DFT results

compound & system & theory & remark & A_dip(⁴⁷Ti) (A∥ = A_iso + 2A_dip) [MHz] \\
\hline
wurtzite aluminium nitride & titanium-for-aluminum substitution (Ti_Al), charge 0, spin 1/2, about Cs symmetry, nucleus: Ti with 4 N at 1.96 to 2.06 Å, part of the defect and with the most spin & r2SCAN on HSE06 geometries & transition-metal guests' couplings missed their lab check; the orbital term is left out, and may be large; in a test radical the isotropic part was over 25% off the all-electron value & 14.6 \\
rutile (titania) & palladium-for-titanium substitution (Pd_Ti), charge -2, spin 1, about D2h symmetry, nucleus: Ti with 6 O at 1.86 to 2.03 Å, 3.53 Å from the atom with the most spin, mean of 4 alike & HSE & hardly checked against measurements for such a metal; the orbital term is left out, and may be large & 0.25 \\
4H-carborundum & silicon-titanium pair (Si_C–Ti_Si), 4H polytype, charge +1, spin 1/2, on the quasi-cubic site of C and the quasi-cubic site of Si, about C3v symmetry, nucleus: Ti with 4 C at 1.97 to 2.16 Å and 4 Si at 2.49 to 2.57 Å, part of the defect, 2.49 Å from the atom with the most spin & DD-PBE0 on HSE06 geometries & transition-metal guests' couplings missed their lab check; the orbital term is left out, and may be large & -6.06 \\